Calculated properties

formula, symmetry, system, method, remark, result
4H-SiC, -, "pair made of a hydrogen interstitial defect and substitutional vanadium on the silicon site, Si(k) site, total magnetization 1 μ_B (q = +1) and 2 μ_B (q = 0)", HSE06, -, trap level E_t − E_v (+1/0) 1.25 eV; trap depth E_c − E_t (+1/0) 1.89 eV
α-cristobalite SiO2(101) surface with 4.9 single silanol groups/nm², -, "reaction O-SiH2(NHtBu)* + OH → O-SiH(NHtBu)* + H2O (hydrogen abstraction by a radical; following O-H* + SiH2(NHtBu)2 → O-SiH2(NHtBu)* + tBuNH2; the grafted Si is bonded to one O of the surface), cell area 1.63 nm²", HSE06-D3(BJ)//r2SCAN+rVV10, -, calculated thin-slab band gap including surface states before the reaction 6.12 eV; ε_HOMO of the starting slab relative to the vacuum level -7.12 eV; energy of the slab's lowest unoccupied state relative to the vacuum level before reaction -1.00 eV; calculated energy gap of the reacted thin slab including surface states once any gaseous product has left 2.91 eV; ε_HOMO of the product slab relative to the vacuum level after removal of any volatile product -5.35 eV; E_LUMO of the reacted slab vs. vacuum (any gas-phase product removed) -2.43 eV
single Al adatom on single-layer WS2 with its in-plane lattice constant expanded by 3% in both directions, -, -, PBEsol, the same calculation in r2SCAN+rVV10 missed its lab check on barriers, "E_d (hopping, easiest direction) 0.301 eV"
bilayer of PtSSe (Se-Pt-S from the bottom) on GaS in AbbA AbC stacking, -, "bottom-up stacking notation, uppercase anions, strained into a commensurate 1×1 cell", rev-vdW-DF2, not checked against measurements; sensitive to the choice of valence shells, E_rel vs. AbbA BcA stacking 65.50 meV per unit cell; vertical separation between the closest atomic planes of neighboring layers 3.785 Å
hexagonal La2O3, P-3m1, "pair made of the oxygen vacancy and substitutional fluorine on the oxygen site, charge -1, spin 1, on the O site with 6 La at a mean 2.73 Å and the O site with 4 La at a mean 2.39 Å, about Cs symmetry, nucleus: La with 5 O at 2.31 to 2.84 Å and 1 F at 2.95 Å, 3.81 Å from the atom with the most spin, mean of 2 alike", r2SCAN on HSE06 geometries, -, Voronoi spin population of the atom 0.159 electrons
a free-standing (011) film of 8 cation layers cut from polar orthorhombic (Pca21) Hf0.5Zr0.5O2, -, "polar axis c, Hf and Zr in alternate planes, at -1.5% biaxial strain, bare", HSE06 on r2SCAN+rVV10 geometries, this method missed its lab check; it may have no barrier to the lower form; only metastable; the k-mesh can miss a band edge, bulk-referenced IP on the positive side of the polarization 5.91 eV; bulk-referenced IP on the negative side of the polarization 8.09 eV
Rh substituting for one Nb atom at a depth of 3.3 Å in Si-terminated NbSi2(10-12), -, -, rev-vdW-DF2, this method missed its lab check on pure metals, Rh_Nb defect formation energy with chemical potentials from solid Rh and solid Nb 0.55 eV; ΔE_seg (this site minus the equivalent site at 4.1 Å depth) -0.34 eV
amorphous InGaZnO_x (In/Ga/Zn molar ratio 4/1/1), -, "O atom (bonded to 3 In and 1 Zn; 2.76 Å from the defect) at an O vacancy holding two H (charge +2; as one H on metal and a hydroxyl; the missing O was bonded to 3 In; nearest metals In at 2.1 Å, In at 2.1 Å, In at 2.2 Å, In at 3.0 Å and In at 3.5 Å)", r2SCAN, such values missed their lab check; a learned potential made the glass; the structure isn't a minimum in HSE06, ¹⁷O quadrupole coupling constant (C_Q) -0.90 MHz; quadrupolar asymmetry 0.55
zinc-blende GaAs, F-43m, "Mg on Ga's site next to Si on Ga's site, charge 0, Cs symmetry, local vibrational mode: the 2nd highest of 6", r2SCAN, -, ²⁸Si→³⁰Si isotope shift of the harmonic frequency for the defect's Si atom -10.1 cm^-1
amorphous InGaZnO_x (In/Ga/Zn molar ratio 5/1/6), -, "O atom (bonded to 1 In and 3 Zn; 3.17 Å from the defect) at interstitial H (charge -1; as H on metal; nearest metals Zn at 1.7 Å, Zn at 1.8 Å, Zn at 2.9 Å, Zn at 2.9 Å and In at 3.1 Å)", r2SCAN, such values missed their lab check; a learned potential made the glass; usually not the lowest form at this charge, ¹⁷O quadrupole coupling constant (C_Q) 2.46 MHz; quadrupolar asymmetry 0.71
clean Au(100) surface after uptake of 3.0 S atoms/nm², -, 1.34 nm² supercell, RPBE//r2SCAN+rVV10, r2SCAN+rVV10 missed its lab check on level shifts, Φ 5.04 eV; shift in work function (ΔΦ) caused by the surface modification 0.19 eV
gas-phase silylation Pt(MeCp)(CH3)3 + SiHCl3 → Pt(SiCl3)(MeCp)(CH3)2 + CH4, -, -, r2SCAN-D4//ωB97X-D3(BJ), "not checked against measurements; part of the path wasn't followed, so the barrier may be higher", activation enthalpy at 298 K relative to the separated reactants on the singlet surface 97.4 kJ mol⁻¹
non-crystalline WO3, -, "reaction W-O + HCl → W-Cl + H-O of one molecule with one W-O bond, at a representative 1.93 Å W–O bond, attacked W coordinated by 6 O, leaving O by 2 W, W–O–W angle 109°, before adsorption of the molecule", r2SCAN+rVV10, "a learned potential made the glass; its cells are open ones, with large voids", net atomic charge on the attacked W (Bader) 3.07 e; Bader charge on the leaving O atom -1.04 e
amorphous In-Zn-O with In:Zn = 1:5, -, "O atom (of a hydroxyl; neighbours Zn at 2.01 Å (which has 4 O), Zn at 2.10 Å (5 O), Zn at 2.11 Å (4 O); H at 0.974 Å; 0.97 Å from the defect) at interstitial H (charge -1; as a hydroxyl; nearest metals Zn at 2.4 Å, Zn at 2.4 Å, Zn at 2.6 Å, Zn at 2.8 Å and In at 2.9 Å)", r2SCAN, "such values missed their lab check; a learned potential made the glass; it may ionize in a larger cell; metals trap two of the electrons, and in HSE06 such forms are almost never as stable as charge +1", ¹⁷O quadrupole coupling constant (C_Q) -5.99 MHz; quadrupolar asymmetry 0.44
the gas-phase protolysis W(CH3)4(NH2)2 + NH3 → W(CH3)3(NH2)3 + CH4, -, -, ωB97M-V//ωB97X-D3(BJ), this method missed its lab check on transition metals' reaction enthalpies, "enthalpy change from reactants to products at 298 K -97.7 kJ mol⁻¹; Δ_rG(100 °C, 1 bar) -93.3 kJ mol⁻¹; Δ_rG(200 °C, 1 bar) -92.1 kJ mol⁻¹; Δ_rG(300 °C, 1 bar) -90.9 kJ mol⁻¹; Δ_rG(400 °C, 1 bar) -89.6 kJ mol⁻¹"
"ZrO2, polar orthorhombic phase (Pca21)", -, "biaxial strain -3% in the (101) film plane, domain-wall-free switching along the path that swaps polar and spacer layers", LDA, the same calculation in r2SCAN+rVV10 missed its lab check; real films switch at far lower fields, "intrinsic coercive field for forward switching, from the steepest slope of the energy path 10.2 MV/cm; homogeneous-switching coercive field from the path's steepest slope, backward 8.2 MV/cm"
β-phase Si3N4(0001) with surface group densities of 6.0 nm⁻² (NH2) and 6.0 nm⁻² (NH), -, "reaction N-H* + V(NMe2)4 → N-V(NMe2)3* + HNMe2 (first ligand exchange), 1.50 nm² supercell", transition-state theory on rev-vdW-DF2//r2SCAN+rVV10, r2SCAN+rVV10 missed its lab check on barriers, log10 k_ads→TS (k in s⁻¹) at 100 °C -5.6; log10 k_ads→TS (k in s⁻¹) at 200 °C -1.8; log10 k_ads→TS (k in s⁻¹) at 300 °C 0.7; log10 k_ads→TS (k in s⁻¹) at 400 °C 2.4
the aqueous oxidation of the Si-Si bond of SiH(SiH3)2-SiH3 (a cluster model of silicon) by H2O2, -, "6 further explicit waters, etchant at 1 mol/L, multistep oxidation", LC-ωPBE-D3(BJ)/SMD//B3LYP-D4, this method missed its lab check; the change with temperature is unreliable, per-bond log10 TST rate (rate in s⁻¹) for 1 M etchant at T = 80 °C -10.0
cyclo[CH(CH2CH3)CH2CH2CH2CH2] adsorbate on the Al-terminated (100) surface of NiAl, -, -, rev-vdW-DF2, this method missed its lab check on binding energies, Gibbs free energy change on adsorption (harmonic) at 200 °C and 10 Pa 0.66 eV; Gibbs free energy change on adsorption (harmonic) at 300 °C and 10 Pa 0.90 eV; Gibbs free energy change on adsorption (harmonic) at 400 °C and 10 Pa 1.15 eV
zinc-blende InP, F-43m, "C on P's site next to C on P's site, charge +1, spin 1/2, about Cs symmetry, nucleus: In with 1 C at 2.35 Å, 2 P at 2.61 Å and 1 In at 3.08 Å, 3.75 Å from the atom with the most spin", r2SCAN on HSE06 geometries, this charge is never the stable one, Voronoi spin population of the atom 0.080 electrons
hydroxylated (001) surface of anatase TiO2 with 4.7 terminal OH groups per nm², -, "adsorbed product of the step O-H* + SiH(NMe2)3 → O-SiH(NMe2)2* + HNMe2, 0.78 nm⁻² coverage", r2SCAN on r2SCAN+rVV10 geometries, the real surface's full reconstruction is left out; the product may have lower forms, adsorbate-induced VL shift vs. the surface before adsorption -0.82 eV
Al3 Ru2, I4/mmm, "unsupported Ø 0.75 nm nanowire with [100] axial orientation, made, 10 atoms/cell, cell formula Al6Ru4, 300 K, I ∥ wire axis", RPBE on rescaled r2SCAN geometries, not checked against measurements; functionals differ widely on its moments, ballistic conductance G with a rigid -0.2 eV shift of the Fermi level 5.25 G₀; ballistic conductance G with a rigid -0.1 eV shift of the Fermi level 4.83 G₀; ballistic conductance G with a rigid +0.1 eV shift of the Fermi level 5.00 G₀; ballistic conductance G with a rigid +0.2 eV shift of the Fermi level 4.98 G₀
Mo substituting for Al at the Σ11 (113)[1-10] symmetric tilt grain boundary in L12 Al3Sc, -, "substituting for Al 2.6 Å from the boundary plane, one solute atom per 1.11 nm²", r2SCAN, not checked against measurements, E_seg vs. substitutional solute in bulk Al3Sc (E_seg < 0: segregation favored) 0.12 eV
a Ge dangling bond (backed by three O) near the interface of GeO2 on Ge(110), -, "2.0 Å into the amorphous GeO2 from interface 2, total charge 0, reaction: Ge• + H2 → Ge-H + H", r2SCAN+rVV10, one path at one site in one model; an end point may not be fully relaxed; not checked against measurements, "initial-state energy relative to the isolated neutral dangling bond and gas-phase H2 -0.14 eV; apparent activation energy relative to the separated neutral dangling bond and gas-phase H2 1.07 eV; ΔE of reaction, isolated reactants to isolated products 1.23 eV"
Ru24Ta36C40 (amorphous), -, rapidly cooled from the liquid state, LDA on PBEsol geometries, some light atoms bonded to each other; one sample is partly crystalline; a learned potential made the glass, electronic density of states at the Fermi energy 0.45 states/(eV atom)
Hf1 O2, Pca2_1, "pair made of substitutional yttrium on the hafnium site and substitutional fluorine on the oxygen site, charge -1, spin 1/2, on the O site with 3 Hf at a mean 2.10 Å, about C1 symmetry, nucleus: Y with 7 O at 2.14 to 2.91 Å and 1 F at 2.36 Å, part of the defect, 3.88 Å from the atom with the most spin", HSE06, hardly checked against measurements for such a metal; this charge is never the stable one; the electron may be partly the host's own; the isotropic part lacks core polarization, ⁸⁹Y isotropic hyperfine coupling constant -0.27 MHz; ⁸⁹Y uniaxial hyperfine constant (A∥ − a_iso)/2 -0.10 MHz
the reaction HCOOH* → COOH* + H* on Ru(10-15) precovered with 1.8 PhEt per nm², -, "1.69 nm² cell, PhEt: ethylbenzene", rev-vdW-DF2, the saddle is mainly another motion than the bond's breaking, "breaking C-H bond distance at the TS 1.16 Å; absolute value of the transition-state imaginary frequency, frozen slab 158 cm^-1; net QTAIM charge on the adsorbate in the transition state -0.56 e; zero-point energy correction to the forward activation energy -0.05 eV"
Ta_i in amorphous Ru80P20, -, "relaxed from the largest voids, site-averaged", RPBE on r2SCAN geometries, not checked against measurements; a learned potential made the glass; other atoms move most in some hops, "solution energy at the saddle point of the lowest-barrier hop, relative to bulk Ta 0.97 eV"
Si, Fd-3m, "substitutional Zn on the Si site at the interstitial-type Frank partial dislocation, Burgers vector 1/3⟨111⟩, line along ⟨110⟩, fault plane (111), core structure: 5/7 ring, with every atom fourfold, one defect per 15.4 Å of line", HSE06 on r2SCAN geometries, the same calculation in r2SCAN missed its lab check, "dislocation binding energy with the Fermi level at the middle of the band gap, positive if attractive, defect charge -1 in the bulk and 0 at the dislocation core 2.13 eV; binding energy to the dislocation in charge state 0 (positive = attractive) 2.48 eV"
C, Fd-3m, "pair made of a carbon vacancy and a substitutional beryllium atom, net spin moment: 1 μB for charge -1, 2 μB for charge -2", HISS, such values missed their lab check, "E_em for electron capture at q = -1 (vertical, if radiative) 2.86 eV; vertical optical ionization energy, electron to the conduction band, initial charge state -2 3.26 eV; vertical emission energy for radiative hole capture at charge state -2 2.76 eV; E_opt (vertical), hole photoionization to the valence band from charge -1 3.16 eV"
amorphous InGaZnO_x (In/Ga/Zn molar ratio 2/1/2), -, "O atom (bonded to 2 In, 1 Ga and 1 Zn; 2.77 Å from the defect) at an O vacancy with one H 2.9 Å away (charge -1; as H on metal; the missing O was bonded to 2 Ga and 1 Zn; the metals nearest to the vacant site are In at 2.1 Å, In at 2.1 Å, Zn at 2.2 Å, Zn at 3.3 Å and Ga at 3.4 Å)", r2SCAN, "such values missed their lab check; a learned potential made the glass; it may ionize in a larger cell; metals trap two of the electrons, and in HSE06 such forms are almost never as stable as charge +1; includes a lasting rearrangement of the glass", ¹⁷O quadrupole coupling constant (C_Q) -2.82 MHz; quadrupolar asymmetry 0.70
amorphous In-Ga-O with In:Ga = 1:5, -, "O atom (bonded to 3 Ga at 1.83 to 1.87 Å), melt-quench model no. 4, without defects", HSE06 on r2SCAN geometries, such values missed their lab check; a learned potential made the glass, ¹⁷O quadrupole coupling constant (C_Q) 5.82 MHz